DFT (r2SCAN) gives Ga2 O7 Si2 (space group P1̄) an average volume per atom of 11.0 Å3/atom. DFT (r2SCAN) predicts that the platinum indium silicide Pt₅InSi (space group P4/mmm) has an average volume per atom of 15.9 Å3/atom.